tetragonal ordered LaPd₂As₁.₅P₀.₅ (P4̄m2, tetragonal) by r²SCAN -> interband ε2 at 3 eV 12, interband ε2 at 5 eV 7.9
tetragonal Ca2 Cr1 Ni3 P4 (P4̄m2, tetragonal) by r²SCAN -> 3d-projected local density of states at the Fermi level per eV per calcium atom 0.14, 3d-projected local density of states at the Fermi level per eV per chromium atom 0.60, 3d-projected local density of states at the Fermi level per eV per nickel atom 0.45, 3p-projected local density of states at the Fermi level per eV per phosphorus atom 0.24
orthorhombic Po1 Rb2 S2 Ti1 (Cmcm, orthorhombic) by HSE06 -> calculated energy band gap 1.38 eV
orthorhombic Ba1 Na1 Nd1 O9 Si3 (P2₁2₁2₁, orthorhombic) by r²SCAN -> mean Bader effective charge QB of Na 0.89 e, mean Bader effective charge QB of Ba 1.68 e, mean Bader effective charge QB of Nd 2.31 e, mean Bader effective charge QB of Si 3.31 e, mean Bader effective charge QB of O -1.64 e
cubic Ca1 Ni4 Zn1 (F4̄3m, cubic) by r²SCAN -> interband ε2 at 0.5 eV 75, interband ε2 at 0.75 eV 55, interband ε2 at 1 eV 52, interband ε2 at 1.25 eV 42, interband ε2 at 1.5 eV 33, interband ε2 at 2 eV 19
orthorhombic N4 Pu2 Th1 (Cmcm, orthorhombic) by r²SCAN -> absolute value of the spin moment μS at the Pu site (SOC included) 3.40 μ_B, absolute value of the spin moment μS at the N site (SOC included) 0.14 μ_B, total spin magnetic moment with spin-orbit coupling 7.72 μB per formula unit
rhombohedral Au1 Br4 I3 K8 (R3̄m, rhombohedral) by r²SCAN+rVV10 -> mean Bader effective charge QB of K 0.83 e, mean Bader effective charge QB of Au -0.81 e, mean Bader effective charge QB of I -0.81 e, mean Bader effective charge QB of Br -0.84 e
monoclinic ordered Ba₀.₅Sr₀.₅BiO₃ (P2₁, monoclinic) by r²SCAN with spin–orbit coupling -> valence-band spin splitting 3 meV, conduction-band spin splitting Δc 76 meV, spin-splitting coefficient α for conduction electrons 0.99 eV Å